DFT results

r2SCAN+rVV10 run on monoclinic CrTa2Se6 (C2/m) finished: second-order elastic constant C11 = 42.3 GPa, second-order elastic constant C12 = 17.4 GPa, second-order elastic constant C13 = 36.0 GPa, second-order elastic constant C22 = 129 GPa, second-order elastic constant C23 = 18.5 GPa, second-order elastic constant C33 = 61.8 GPa
r2SCAN+rVV10 run on triclinic C30H20Cu4N2O16 (P-1) finished: second-order elastic constant C24 = -0.8 GPa, second-order elastic constant C25 = -2.1 GPa, second-order elastic constant C26 = -6.4 GPa, second-order elastic constant C34 = -13.1 GPa, second-order elastic constant C35 = 1.4 GPa, second-order elastic constant C36 = -3.4 GPa
r2SCAN+rVV10 run on BiAlSe (P21/m) finished: second-order elastic constant C11 = 22.9 GPa, second-order elastic constant C12 = 12.6 GPa, second-order elastic constant C13 = 8.0 GPa, second-order elastic constant C22 = 76.2 GPa, second-order elastic constant C23 = 10.4 GPa, second-order elastic constant C33 = 41.3 GPa
r2SCAN+U run on triclinic ZnIn2CrO6 (P1) finished: second-order elastic constant C45 = 1.8 GPa, second-order elastic constant C46 = -1.1 GPa, second-order elastic constant C56 = 18.6 GPa
r2SCAN+U run on triclinic Bi17W3O34 (P1) finished: second-order elastic constant C45 = 1.5 GPa, second-order elastic constant C46 = -1.6 GPa, second-order elastic constant C56 = 2.3 GPa
r2SCAN meta-GGA run on Ba4Rh3O10 (P21/c) finished: second-order elastic constant C11 = 169 GPa, second-order elastic constant C12 = 72.3 GPa, second-order elastic constant C13 = 72.0 GPa, second-order elastic constant C22 = 154 GPa, second-order elastic constant C23 = 74.3 GPa, second-order elastic constant C33 = 151 GPa
r2SCAN meta-GGA run on orthorhombic PdPtS2 (Pmmm) finished: second-order elastic constant C11 = 166 GPa, second-order elastic constant C12 = 51.0 GPa, second-order elastic constant C13 = 110 GPa, second-order elastic constant C22 = 206 GPa, second-order elastic constant C23 = 114 GPa, second-order elastic constant C33 = 280 GPa
r2SCAN meta-GGA run on monoclinic Sr2Ni2ZrS5 (C2/m) finished: second-order elastic constant C46 = 7.9 GPa
r2SCAN+rVV10 run on tetragonal Cs4U(SCN)8 (P4/n) finished: second-order elastic constant C11 = 18.7 GPa, second-order elastic constant C12 = 4.3 GPa, second-order elastic constant C13 = 7.2 GPa, second-order elastic constant C33 = 18.1 GPa, second-order elastic constant C44 = 3.4 GPa, second-order elastic constant C66 = 4.0 GPa
r2SCAN meta-GGA run on tetragonal MgMn2AlGe2 (P4mm) finished: second-order elastic constant C11 = 128 GPa, second-order elastic constant C12 = 36.1 GPa, second-order elastic constant C13 = 41.3 GPa, second-order elastic constant C33 = 161 GPa, second-order elastic constant C44 = 35.8 GPa, second-order elastic constant C66 = 40.2 GPa
r2SCAN meta-GGA run on triclinic CuTeF6 (P-1) finished: second-order elastic constant C24 = -9.2 GPa, second-order elastic constant C25 = -0.8 GPa, second-order elastic constant C26 = -4.0 GPa, second-order elastic constant C34 = 8.7 GPa, second-order elastic constant C35 = -2.9 GPa, second-order elastic constant C36 = -4.5 GPa
r2SCAN+U run on triclinic CrV(P2O7)2 (P1) finished: second-order elastic constant C45 = 23.9 GPa, second-order elastic constant C46 = -0.5 GPa, second-order elastic constant C56 = -3.6 GPa
r2SCAN meta-GGA run on Sr5V3O13 (P63/m) finished: second-order elastic constant C11 = 112 GPa, second-order elastic constant C12 = 45.6 GPa, second-order elastic constant C13 = 52.1 GPa, second-order elastic constant C33 = 151 GPa, second-order elastic constant C44 = 27.1 GPa
r2SCAN+rVV10 run on triclinic Ba2Sn3Bi4 (P-1) finished: second-order elastic constant C45 = 0.0 GPa, second-order elastic constant C46 = 0.0 GPa, second-order elastic constant C56 = 0.9 GPa
r2SCAN+rVV10 run on trigonal YInSe3 (P3m1) finished: second-order elastic constant C11 = 79.2 GPa, second-order elastic constant C12 = 30.4 GPa, second-order elastic constant C13 = 20.0 GPa, second-order elastic constant C33 = 42.3 GPa, second-order elastic constant C44 = 12.2 GPa, second-order elastic constant C14 = 5.7 GPa
r2SCAN+rVV10 run on monoclinic Ca3Al2Sb4 (C2/c) finished: second-order elastic constant C46 = -1.4 GPa